Simulation summary

Q: What does DD-RSH-CAM give for Cr on Ge's site in GeSi3 (space group P-4m2) (an ordered alloy) (remark: this charge state isn't settled)?
A: The nearest-neighbour Cr–Si distance, charge state +1 is 2.48 Å, the Cr off-site displacement, q = +1 is 0.10 Å, the nearest-neighbour Cr–Si distance, charge state 0 is 2.46 Å, the Cr off-site displacement, q = 0 is 0.07 Å, the nearest-neighbour Cr–Si distance, charge state -1 is 2.44 Å and the Cr off-site displacement, q = -1 is 0.08 Å.

Q: What does TASK on r2SCAN geometries give for Bi-doped 3C-SiC (F-43m, 4.5×10²⁰ cm⁻³, 0.926% of Si sites substituted) (neutral dopants on a regular lattice, r2SCAN cell of the dopant-free crystal, SOC off) (remark: the same calculation in HSE06 missed its lab check)?
A: The rigid-band conductivity effective mass of the pure host at the same free-electron density is 0.308 m_e and the unscreened plasma frequency ħω_p (rigid-band model of the undoped host, same electron density) is 1.42 eV.